At the GFN1-xTB (tight binding) level, TiMo₂TaS₈ (No. 187) (remark: doubtful: it relaxed to a cell whose proportions differ from the given one's by over 8%) shows a bulk modulus of 56 GPa.
According to HSE06, NiCu₂Al (No. 123) has a bulk modulus of 150 GPa.
According to SevenNet-0 (machine-learned potential), Ti₃IrO (No. 63) (remark: doubtful: it relaxed to a cell whose proportions differ from the given one's by over 8%) has a bulk modulus of 187 GPa.
According to MACE-MPA-0 (machine-learned potential), Cr₄AlTe₈ (No. 216) has a bulk modulus of 35 GPa.
According to rev-vdW-DF2, Hf2STe3 (P-3m1) has a bulk modulus of 26 GPa.
At the PET-MAD-S 1.6 (machine-learned potential) level, Pd₂Au₈Ag (No. 12) shows a bulk modulus of 120 GPa.
At the r2SCAN level, MnFeAl (No. 129) (remark: doubtful) shows a bulk modulus of 118 GPa.
According to MACE-MPA-0 (machine-learned potential), Ag₅Pd₃Al (No. 44) has a bulk modulus of 103 GPa.
At the r2SCAN level, MgZn₃SeTe₃ (No. 25) shows a bulk modulus of 50 GPa.
At the PET-MAD-S 1.6 (machine-learned potential) level, MgAuZn₂ (No. 119) shows a bulk modulus of 84 GPa.
At the MACE-MPA-0 (machine-learned potential) level, WRuCuNi (No. 47) shows a bulk modulus of 257 GPa.
At the rVV10 level, Sn3Ge3Cl16 (P1) shows a bulk modulus of 14 GPa.